Task: estimate the r2SCAN meta-GGA result for a Ga atom (bonded to 4 O at 1.83 to 1.87 Å) (the lower in coupling of 2 such) in amorphous InGaZnO4 of low density (4.75 g/cm³) (defect-free, quenched sample 5) (remark: such values missed their lab check; a learned potential made the glass).
Answer: ⁷¹Ga NMR quadrupolar coupling parameter C_Q -10.0 MHz and η (EFG) 0.49